Simulation summary

With r²SCAN+rVV10, we obtain for the rubidium indium iodide Rb4InI5 (space group I4) a volume of 47 Å³/atom.
Calculations on the copper nickel selenide CuNiSe2 (space group P-1) with r2SCAN yield a volume of 18 Å³/atom.
Calculations on Sr4Sb2O (space group P21/m) with HSE06 yield a calculated least direct gap of 1.10 eV, a calculated band gap with spin-orbit coupling of 0.98 eV and a calculated least direct gap with spin-orbit coupling of 0.98 eV.
With r²SCAN+U, we obtain for the manganese tin niobium oxide MnSn2NbO8 (space group Cmmm) a sizes of spin moments (with spin-orbit coupling, Mn) of 3.38 μB.
Calculations on the zirconium manganese arsenide ZrMnAs2 (space group P4/nmm) with r2SCAN yield a mean Bader basin volume (Zr) of 14.3 Å³, a mean Bader basin volume (Mn) of 12.8 Å³ and a mean Bader basin volume (As) of 21.3 Å³.
With r2SCAN, we obtain for Ca4AuIn3 intermetallic (space group P4/mmm) a width of hyperbolic range of 0.00 eV and a mean interband ε2 from 800 to 2500 nm of 22.
With r²SCAN+rVV10, we obtain for C2H7N (space group P21/c) an electron density of states mass of 3.7 m_e, an effective density of conduction states at 300 K of 1.8e+20 per cm³, a distance to the next conduction band of 0.36 eV, a hole mass of 9.7 m_e, a hole density of states mass of 13 m_e and an effective density of valence states at 300 K of 1.1e+21 per cm³.
Calculations on the cerium magnesium carbide Ce6Mg23C (space group Fm-3m) with r2SCAN yield a mean Bader charge (Ce) of 1.09 e, a mean Bader charge (Mg) of -0.17 e and a mean Bader charge (C) of -2.05 e.
With r2SCAN, we obtain for Sc3Rh3Ga8 intermetallic (space group Immm) a states at the Fermi level of 0.49 per eV per atom.
Calculations on Ca3Cu3Ga8 intermetallic (space group Immm) with r2SCAN yield a formation energy of -0.4 eV/atom.
Calculations on Y3Pd2Ge4 (space group C2/m) with r2SCAN yield a permittivity at 633 nm (ε1) of 4.6 and a permittivity at 633 nm (ε2) of 18.
Calculations on the 155Gd Mössbauer spectrum of Ag2Gd2SeS3 (space group Cm) with r2SCAN yield a mean isomer shift against a source in SmPd3 of 0.53 mm/s.
Calculations on NbRh2Au intermetallic (space group Pmmn) with r2SCAN yield a volume of 15 Å³/atom.
Calculations on YPd2AgGa2 intermetallic (space group P-3m1) with r2SCAN yield a volume of 18 Å³/atom.
With r2SCAN, we obtain for CoSbTe (space group P2/m) a magnetisation of 0.039 T and a spin polarisation at Fermi level of 47 %.
Calculations on Na4NdPu3S8 (space group R-3m) with r2SCAN (remark: 4f levels left out) yield a calculated band gap of 0.8 eV.
With r2SCAN, we obtain for Nb10Si6C (space group P-31m) a formation energy of -0.7 eV/atom.
Calculations on SrAu5Al3 intermetallic (space group Cmcm) with r2SCAN yield a resistivity times mean free path along worst axis of 22.5 ×10⁻¹⁶ Ω m².
Calculations on the manganese vanadium chloride Mn5VCl12 (space group C2/m) with r²SCAN+U+rVV10 yield a nearest neighbours (V–Cl) of 2.50 Å and a nearest neighbours (Mn–Cl) of 2.54 Å.
Calculations on Sc4CSb2 (space group I4/mmm) with r2SCAN yield an absorption of a small sphere in water (400 to 700 nm) of 12 μm²/μm³ and an absorption of a small sphere in water (700 to 1350 nm) of 10 μm²/μm³.
With HSE06, we obtain for Ce3Si6N11 (space group P4bm) a calculated least direct gap of 3.57 eV.
With r2SCAN, we obtain for Ba2Ag3ZnSn4 (space group P-4m2) a reflectance (450 nm) of 50 %, a reflectance (550 nm) of 47 %, a reflectance (633 nm) of 42 % and a reflectance (650 nm) of 44 %.
Calculations on CuLaSrTlO5 (space group P4mm) with HSE06 yield a calculated band gap of 1.7 eV.
Calculations on Pb3V2O8 (space group P21/c) with r2SCAN yield a gap slope with pressure of -27.1 meV/GPa, a calculated gap slope with log volume of 1.27 eV, a calculated least direct gap slope with log volume of 1.17 eV and a hydrostatic bulk modulus of 47.0 GPa.
With r²SCAN+rVV10, we obtain for the lanthanum carbide LaC (space group C2/m) an absorption of a small sphere in water (400 to 700 nm) of 34 μm²/μm³ and an absorption of a small sphere in water (700 to 1350 nm) of 8.6 μm²/μm³.
With r2SCAN, we obtain for Si (space group Imma) a mean Bader basin volume (Si) of 20.8 Å³.
Calculations on the barium zinc gallium germanide Ba2ZnGa3Ge4 (space group P-4m2) with r2SCAN yield a reflectance (450 nm) of 59 %, a reflectance (550 nm) of 55 %, a reflectance (633 nm) of 54 % and a reflectance (650 nm) of 54 %.
With r2SCAN, we obtain for LaIrIn (space group Pnma) a mean Bader basin volume (La) of 21.5 Å³, a mean Bader basin volume (Ir) of 27.5 Å³ and a mean Bader basin volume (In) of 20.5 Å³.
Calculations on C13H15N3O2 (space group P-1) with r²SCAN+rVV10 yield a mean Bader basin volume (C) of 9.3 Å³, a mean Bader basin volume (H) of 5.9 Å³, a mean Bader basin volume (O) of 15.1 Å³ and a mean Bader basin volume (N) of 13.8 Å³.
Calculations on NiPt3 intermetallic (space group Pmmn) with r2SCAN yield an electrons per atom (filled shells, Ni 3d) of 8.7, a band centre from the Fermi level (filled shells, Ni 3d) of -2.04 eV, an electrons per atom (filled shells, Pt 5d) of 9.0 and a band centre from the Fermi level (filled shells, Pt 5d) of -3.51 eV.
Calculations on AgSbCl6 (space group C2/m) with HSE06 yield a calculated band gap of 2.0 eV.
Calculations on the calcium ruthenium oxide Ca2Ru2O7 (space group Ima2) with r2SCAN yield a largest spin moment within a sphere of 1.49 μB and a best other order less best altermagnet of -4.8 meV per magnetic atom.